BaSrW2O8(100) (space group I-4m2), thickness t = 3.9 Å
functional: HSE06
calculated band gap: 6.11 eV

Hf2TaSe3Te3 (space group Cm)
functional: HISS
calculated band gap: 0.00 eV

KNa2P, (110) surface slab, thickness: approx. 8 Å, indexing: ordered cell, substitution: Ag for outermost Na
functional: HSE12
calculated band gap: 0.00 eV

Sc8RuCu2(110) (space group C2/m), thickness t = 13.4 Å
functional: HSEsol
calculated band gap: 0.00 eV

Ba3Sc2Bi4 (space group C2/m)
functional: HSE06
calculated band gap: 0.61 eV

SrCaAg(010) (space group C2/m), thickness t = 8.7 Å
functional: r²SCAN+D3(BJ)
calculated band gap: 0.00 eV

MoNi8(100) (space group I4/mmm), thickness t = 3.7 Å
functional: HISS
calculated band gap: 0.00 eV

BaAuGa2, (001) surface slab, thickness: approx. 14 Å, indexing: ordered cell, substitution: Cd for outermost Ga
functional: HSE06
calculated band gap: 0.00 eV

RhCoP (space group P4/nmm)
functional: HSE06
calculated band gap: 0.00 eV

Cs2PbBr4(100) (space group C2/m), thickness t = 18.7 Å
functional: HISS+SOC
calculated band gap: 3.46 eV

In2Ga3P4As(010) (space group Cm), thickness t = 6.0 Å
functional: HSE06
calculated band gap: 1.06 eV

MgZnIn, (11-20) film, about 9 Å thick, with Sn for the outermost In
functional: HSE12+SOC
calculated band gap: 0.00 eV

LaY4Al5 (space group P4/mmm)
functional: HSE06
calculated band gap: 0.00 eV

ordered Mn2Ga0.5Al0.5(100) (space group Cmmm), thickness t = 3.9 Å
functional: PBEsol
remark: doubtful
calculated band gap: 0.00 eV

Ag2PbBr4(010) (space group C2/m), thickness t = 11.2 Å
functional: HSE06
calculated band gap: 2.94 eV

Rh2Pt(101) (space group I4/mmm), thickness t = 10.5 Å
functional: HSE06
calculated band gap: 0.00 eV

Bi3S4 (space group R-3m), sheet, 1 layer
functional: HSEsol
calculated band gap: 0.00 eV

Ca2LaBiO6 (space group R-3), (11-20) surface, 6.0 Å film
functional: HSE06
calculated band gap: 2.96 eV

PbSnTe2 (space group Amm2), sheet, 3 layers
functional: rSCAN
calculated band gap: 0.32 eV

chi-Fe5C2
functional: HSE06
calculated band gap: 0.00 eV

Ba2SnGeO6 (space group P21)
functional: r²SCANh
calculated band gap: 4.13 eV

tantalum hemicarbide (Ta2C) (space group P-31m), (10-10)-oriented surface, thickness t = 10.9 Å
functional: r²SCAN
calculated band gap: 0.00 eV
measured: bulk Ta2C (hexagonal): band gap 0 eV (metallic, no gap)

AgCrTe2(10-10) (space group R-3m), thickness t = 3.4 Å
functional: r²SCAN+SOC
calculated band gap: 0.00 eV

ScZrRuCo(110) (space group P4mm), thickness t = 6.7 Å
functional: r²SCAN
calculated band gap: 0.00 eV